Calculated properties

formula, space group, case, method, result
Ba2Pd, "P-3m1, No. 164", -, r2SCAN+rVV10, bulk modulus 14 GPa
In5Te4Se4, "P2/m, No. 10", (001) facet, r2SCAN+rVV10, surface energy 0.13 J/m2